DFT results

Cs2GeCl5Br in I4mm
functional: HSE06
formation enthalpy: -1.48 eV/atom

zircon-type LuVO4 in I4_1/amd
functional: r2SCAN
formation enthalpy: -3.28 eV/atom

Ti2V2Ir in I4/mmm
functional: OFR2
remark: doubtful: it includes the strain energy of another functional's geometry
formation enthalpy: -0.46 eV/atom

PtAuAg2 in R-3m
functional: r2SCAN
formation enthalpy: -0.06 eV/atom

ZnSnPBi in Cc
functional: PBEsol
formation enthalpy: -0.01 eV/atom

Au5Ag6Cu in Immm
functional: vdW-DF2
remark: doubtful: it includes the strain energy of another functional's geometry
formation enthalpy: 0.09 eV/atom

LaPdAuGe2 in P4/nmm
functional: BLYP
remark: doubtful: it includes the strain energy of another functional's geometry
formation enthalpy: -0.63 eV/atom

KNaPdS2 in Cmc2_1
functional: r²SCAN+D3(BJ)+SOC
remark: doubtful: it includes the strain energy of another functional's geometry
formation enthalpy: -1.09 eV/atom

FeNi4Pt4 in I4/mmm
functional: PBEsol
formation enthalpy: -0.14 eV/atom

BaSr3Au4Sn2 in C2
functional: PET-MAD-S 1.6 (machine-learned potential)
formation enthalpy: -0.80 eV/atom

Zr4CoPt in I422
functional: PBEsol
formation enthalpy: -0.53 eV/atom

Nb2TiGe2 in P4/mbm
functional: SevenNet-0 (machine-learned potential)
formation enthalpy: -0.55 eV/atom

LaY5P2As4 in C2/m
functional: PBEsol
formation enthalpy: -1.59 eV/atom

Pd2Cu7Al2Sn in Imm2
functional: BEEF-vdW
remark: doubtful: it includes the strain energy of another functional's geometry
formation enthalpy: -0.21 eV/atom

NaFeH3 in P6_3/mmc
functional: PBEsol
formation enthalpy: -0.11 eV/atom

Sc6AlN7 in I4/mmm
functional: BEEF-vdW
formation enthalpy: -1.74 eV/atom

MgYSn2 in I4/mmm
functional: LDA
remark: doubtful: it includes the strain energy of another functional's geometry
formation enthalpy: -0.51 eV/atom

RbHgBr3 in C2/m
functional: PBEsol
formation enthalpy: -1.11 eV/atom

TiTa in P4/nmm
functional: SevenNet-l3i5 (machine-learned potential)
formation enthalpy: 0.04 eV/atom

CsKSr2STe2 in Cm
functional: BEEF-vdW
formation enthalpy: -1.46 eV/atom

Ba2ZnAsSb in P2_1/m
functional: SevenNet-0 (machine-learned potential)
formation enthalpy: -0.93 eV/atom

Na2ZnSiSe4 in I-4
functional: PET-MAD-S 1.6 (machine-learned potential)
formation enthalpy: -0.96 eV/atom

TaSe2 in R-3m
functional: optB88-vdW
formation enthalpy: -0.78 eV/atom

VN in I41md
functional: HSE06
remark: doubtful: it includes the strain energy of another functional's geometry
formation enthalpy: -1.29 eV/atom
observed: VN (B1, Fm-3m): formation enthalpy = -217.3 kJ/mol

alpha-Zn3V2O8
functional: r²SCAN+D3(BJ)-ATM
formation enthalpy: -2.16 eV/atom

TiSn4S9Se in Cm
functional: rVV10
formation enthalpy: -0.63 eV/atom

Ni8Sn2Sb in Immm
functional: PBEsol
formation enthalpy: -0.17 eV/atom

CuGa3P2Se2 in P-4m2
functional: WC
remark: doubtful: it includes the strain energy of another functional's geometry
formation enthalpy: -0.42 eV/atom

Th4Cu3AgAs4O4 in I-42m
functional: MACE-MPA-0 (machine-learned potential)
formation enthalpy: -1.98 eV/atom

Bi3SbS6 in Cmc2_1
functional: r2SCAN
formation enthalpy: -0.32 eV/atom

Ba4Ir3RhSb4F4 in I-42m
functional: LDA
remark: doubtful: it includes the strain energy of another functional's geometry
formation enthalpy: -1.89 eV/atom

HfTa2AlC2 in P6_3/mmc
functional: MS-PBEl
remark: doubtful: it includes the strain energy of another functional's geometry
formation enthalpy: -0.69 eV/atom